{"formula": "triclinic InNiF6", "sg": "P-1", "xc": "r2SCAN+U", "elastic constant (C24) [GPa]": 20.1, "elastic constant (C25) [GPa]": -11.8, "elastic constant (C26) [GPa]": -1.6, "elastic constant (C34) [GPa]": 1.9, "elastic constant (C35) [GPa]": -3.8, "elastic constant (C36) [GPa]": -1.3}
{"formula": "monoclinic SnCa2SrS4", "sg": "P2/m", "xc": "r2SCAN+rVV10", "elastic constant (C44) [GPa]": 47.8, "elastic constant (C55) [GPa]": 47.9, "elastic constant (C66) [GPa]": 35.6, "elastic constant (C15) [GPa]": -15.1, "elastic constant (C25) [GPa]": 14.1, "elastic constant (C35) [GPa]": 0.8}
{"formula": "tetragonal CaSi2", "xc": "r²SCAN", "elastic constant (C11) [GPa]": 99.4, "elastic constant (C12) [GPa]": 37.1, "elastic constant (C13) [GPa]": 38.0, "elastic constant (C33) [GPa]": 192, "elastic constant (C44) [GPa]": 46.7, "elastic constant (C66) [GPa]": 37.1}
{"formula": "monoclinic La6GeAs3S2", "sg": "C2/m", "xc": "r2SCAN+rVV10", "elastic constant (C44) [GPa]": 69.7, "elastic constant (C55) [GPa]": 36.5, "elastic constant (C66) [GPa]": 32.7, "elastic constant (C15) [GPa]": 18.3, "elastic constant (C25) [GPa]": -9.1, "elastic constant (C35) [GPa]": -7.4}